Simulation summary

silicon–nitrogen bond rupture in a cluster model of polysilazane or hydrogen-rich nitride, SiH3-NHSiH3, through acid hydrolysis with the H3O⁺ ion in aqueous media, 3 additional explicit H₂O, etchant at 1 mol L⁻¹, alternative pathway (associative) rather than the lowest found by PBE0-D3(BJ)/SMD//B3LYP-D4 (remark: this method missed its lab check; rough, as a constrained structure stands in for a saddle; ωB97M-V's Si-N barriers are far below those from measured etch rates) -> Gibbs energy of activation at 25 °C taken as the largest increase from the reactants or any preceding minimum 38.2 kJ mol⁻¹
rupture of the Si–N bond of Si(NH2)2(OH)-NHSiH3 (a model cluster for silicon nitride) by a water molecule with the aid of ethane-1,2-diamine in aqueous solution, 3 extra explicit H2O, [etchant] = 1 M, associative pathway by ωB97M-V/C-PCM//B3LYP-D4 (remark: this method missed its lab check; ωB97M-V's Si-N barriers are far below those from measured etch rates) -> Gibbs energy of activation at 25 °C taken as the largest increase from the reactants or any preceding minimum 72.0 kJ mol⁻¹, log10 of the reaction rate per bond in 1/s from the Eyring equation at 25 °C with 1 M etchant 0.2
the aqueous cleavage of the Si-Cl bond of Si(SiH3)3-Cl (a cluster model of silicon after a halogen's etch) by HF2⁻, 3 further explicit waters, etchant at 1 mol/L, direct path with no adduct by LC-ωPBE-D3(BJ)/SMD//B3LYP-D4 (remark: this method missed its lab check; rough, as its top isn't a saddle) -> ΔG‡ at 25 °C (maximum rise in G from the reactants or any prior on- or off-path minimum) 56.9 kJ mol⁻¹, log10 of the reaction rate per bond in 1/s from the Eyring equation at 25 °C with 1 M etchant 2.8
aqueous cleavage of the Si-C bond of Si(CH2SiH3)(OH)2-CH2SiH3 (a cluster model of SiC or SiCO) by water (helped by H2PO4⁻), 1 M etchant, +3 explicit H2O, dissociative route by LC-ωPBE-D3(BJ)/SMD//B3LYP-D4 (remark: this method missed its lab check) -> Gibbs energy of activation at 25 °C taken as the largest increase from the reactants or any preceding minimum 150.8 kJ mol⁻¹, log10 of the reaction rate per bond in 1/s from the Eyring equation at 25 °C with 1 M etchant -13.6